Calculated properties

monoclinic HfO2 [P21/c], Lu on Hf's site next to interstitial Cu, charge -1, spin 1/2, about C1 symmetry, nucleus: O with 1 Cu at 1.96 Å, 2 Hf at 2.07 to 2.11 Å and 1 Lu at 2.22 Å, 1.96 Å from the atom with the most spin | DFT-HSE06 (remark: this charge is never the stable one) | ¹⁷O HFC principal value Aii (lowest in magnitude) -15.0 MHz | ¹⁷O A-tensor eigenvalue of intermediate magnitude -15.3 MHz | ¹⁷O HFC principal value Aii (greatest in magnitude) -51.8 MHz | core-polarization contribution to the ¹⁷O isotropic hyperfine coupling constant 9.86 MHz
ordered Hf₀.₅Zr₀.₅O₂ [Pc, No. 7], Ta-on-Hf substitution next to a Sc-on-Hf substitution (Ta_Hf–Sc_Hf), polar orthorhombic phase, Hf and Zr in alternate (001) planes, charge +1, spin 1/2, about C1 symmetry, nucleus: O with 2 Zr at 2.04 to 2.15 Å and 1 Hf at 2.15 Å, 2.76 Å from the atom with the most spin | DFT-HSE06 | ¹⁷O HFC principal value Aii (lowest in magnitude) -0.63 MHz | ¹⁷O A-tensor eigenvalue of intermediate magnitude -0.73 MHz | ¹⁷O HFC principal value Aii (greatest in magnitude) -14.1 MHz | core-polarization contribution to the ¹⁷O isotropic hyperfine coupling constant 3.54 MHz
rutile GeO₂ [P4₂/mnm, No. 136], Al-on-Ge substitution next to an Al-on-Ge substitution (Al_Ge–Al_Ge), charge -1, spin 1/2, about Cs symmetry, nucleus: O with 3 Ge at 1.89 to 1.90 Å, 2.66 Å from the atom with the most spin, mean of 2 alike | DFT-HSE06 | ¹⁷O HFC principal value Aii (lowest in magnitude) 1.48 MHz | ¹⁷O A-tensor eigenvalue of intermediate magnitude 1.79 MHz | ¹⁷O HFC principal value Aii (greatest in magnitude) -11.1 MHz | core-polarization contribution to the ¹⁷O isotropic hyperfine coupling constant 3.20 MHz
alpha-quartz SiO₂ [P3₂21, No. 154], Na in an interstitial position next to a Hf-on-Si substitution (Naᵢ–Hf_Si), charge 0, spin 1/2, about C1 symmetry, nucleus: O with 1 Si at 1.58 Å, 1 Hf at 2.01 Å and 1 Na at 2.12 Å, 2.01 Å from the atom with the most spin | DFT-HSE06 (remark: this charge is never the stable one) | ¹⁷O HFC principal value Aii (lowest in magnitude) -34.5 MHz | ¹⁷O A-tensor eigenvalue of intermediate magnitude -35.7 MHz | ¹⁷O HFC principal value Aii (greatest in magnitude) -42.4 MHz | core-polarization contribution to the ¹⁷O isotropic hyperfine coupling constant 0.81 MHz
corundum (Al₂O₃), La-on-Al substitution next to a Ga-on-Al substitution (La_Al–Ga_Al), charge +1, spin 1/2, about C1 symmetry, nucleus: O with 3 Al at 1.87 to 2.00 Å and 1 O at 2.13 Å, with the most spin | DFT-HSE06 | ¹⁷O HFC principal value Aii (lowest in magnitude) 40.1 MHz | ¹⁷O A-tensor eigenvalue of intermediate magnitude 40.3 MHz | ¹⁷O HFC principal value Aii (greatest in magnitude) -245 MHz | core-polarization contribution to the ¹⁷O isotropic hyperfine coupling constant 80.3 MHz
HfSiO4 [I41/amd], Si on Hf's site next to Si on Hf's site, charge +1, spin 1/2, about C1 symmetry, nucleus: O with 1 Si at 1.70 Å and 1 Hf at 2.35 Å, with the most spin | DFT-HSE06 | ¹⁷O HFC principal value Aii (lowest in magnitude) 88.0 MHz | ¹⁷O A-tensor eigenvalue of intermediate magnitude 91.2 MHz | ¹⁷O HFC principal value Aii (greatest in magnitude) -302 MHz | core-polarization contribution to the ¹⁷O isotropic hyperfine coupling constant 110 MHz
monoclinic Ga₂O₃, Ti-on-Ga substitution next to a Li-on-Ga substitution (Ti_Ga–Li_Ga), charge +2, spin 3/2, on the Ga site with 4 O at a mean 1.84 Å and the Ga site with 6 O at a mean 2.00 Å, about Cs symmetry, nucleus: O with 3 Ga at 1.86 to 1.99 Å, 4.9 Å from the atom with the most spin, mean of 2 alike | DFT-HSE06 (remark: the ground state is unsure) | ¹⁷O HFC principal value Aii (lowest in magnitude) -4.37 MHz | ¹⁷O A-tensor eigenvalue of intermediate magnitude -4.45 MHz | ¹⁷O HFC principal value Aii (greatest in magnitude) -29.9 MHz | core-polarization contribution to the ¹⁷O isotropic hyperfine coupling constant 7.15 MHz
cassiterite (SnO₂), Zn-on-Sn substitution next to a N-on-O substitution (Zn_Sn–N_O), charge 0, spin 1/2, about C1 symmetry, nucleus: O with 3 Sn at 2.05 to 2.08 Å, 2.8 Å from the atom with the most spin | DFT-HSE06 | ¹⁷O HFC principal value Aii (lowest in magnitude) -4.28 MHz | ¹⁷O A-tensor eigenvalue of intermediate magnitude -4.80 MHz | ¹⁷O HFC principal value Aii (greatest in magnitude) -18.5 MHz | core-polarization contribution to the ¹⁷O isotropic hyperfine coupling constant 3.48 MHz
monoclinic ZrO₂ [P2₁/c, No. 14], Ge-on-Zr substitution next to a Ge-on-Zr substitution (Ge_Zr–Ge_Zr), charge -1, spin 1/2, about C1 symmetry, nucleus: O with 1 Ge at 1.84 Å and 2 Zr at 2.07 to 2.15 Å, 1.84 Å from the atom with the most spin | DFT-HSE06 (remark: this charge is never the stable one) | ¹⁷O HFC principal value Aii (lowest in magnitude) -36.6 MHz | ¹⁷O A-tensor eigenvalue of intermediate magnitude -36.8 MHz | ¹⁷O HFC principal value Aii (greatest in magnitude) -78.2 MHz | core-polarization contribution to the ¹⁷O isotropic hyperfine coupling constant 10.7 MHz
rutile TiO₂, Tc-on-Ti substitution (Tc_Ti), charge +1, spin 1, about C2 symmetry, nucleus: O with 1 Tc at 1.85 Å and 2 Ti at 2.08 Å, 1.85 Å from the atom with the most spin | DFT-HSE06 | ¹⁷O HFC principal value Aii (lowest in magnitude) 5.69 MHz | ¹⁷O A-tensor eigenvalue of intermediate magnitude 9.49 MHz | ¹⁷O HFC principal value Aii (greatest in magnitude) -14.0 MHz | core-polarization contribution to the ¹⁷O isotropic hyperfine coupling constant 3.01 MHz
cubic Y₂O₃, Zr-on-Y substitution (Zr_Y), charge 0, spin 1/2, on the Y site with 6 O at a mean 2.28 Å, about C3 symmetry, nucleus: O with 1 Zr at 2.25 Å and 3 Y at 2.29 to 2.33 Å, 2.25 Å from the atom with the most spin, mean of 3 alike | DFT-HSE06 | ¹⁷O HFC principal value Aii (lowest in magnitude) -1.24 MHz | ¹⁷O A-tensor eigenvalue of intermediate magnitude -1.54 MHz | ¹⁷O HFC principal value Aii (greatest in magnitude) -5.69 MHz | core-polarization contribution to the ¹⁷O isotropic hyperfine coupling constant 0.67 MHz
monoclinic indium gallium zinc oxide (InGaZnO₄) [P2/m, No. 10], vacancy on the Zn sublattice next to a W-on-In substitution (V_Zn–W_In), Ga and Zn ordered in rows, charge 0, spin 1/2, on the In site with 6 O at a mean 2.19 Å, about C1 symmetry, nucleus: O with 1 Ga at 1.92 Å, 2 In at 2.16 to 2.19 Å and 1 W at 2.60 Å, 2.6 Å from the atom with the most spin | DFT-HSE06 (remark: sensitive to the k-mesh; rough, as it's sensitive to the k-mesh) | ¹⁷O HFC principal value Aii (lowest in magnitude) -15.4 MHz | ¹⁷O A-tensor eigenvalue of intermediate magnitude -15.8 MHz | ¹⁷O HFC principal value Aii (greatest in magnitude) -19.9 MHz | core-polarization contribution to the ¹⁷O isotropic hyperfine coupling constant 0.43 MHz
periclase (MgO), H in an interstitial position next to a Sc-on-Mg substitution (Hᵢ–Sc_Mg), charge +1, spin 1/2, about C3v symmetry, nucleus: O with 1 H at 1.74 Å and 6 Mg at 2.09 to 2.19 Å, 1.74 Å from the atom with the most spin | DFT-HSE06 (remark: this charge is never the stable one) | ¹⁷O HFC principal value Aii (lowest in magnitude) -80.4 MHz | ¹⁷O A-tensor eigenvalue of intermediate magnitude -80.4 MHz | ¹⁷O HFC principal value Aii (greatest in magnitude) -163 MHz | core-polarization contribution to the ¹⁷O isotropic hyperfine coupling constant 22.0 MHz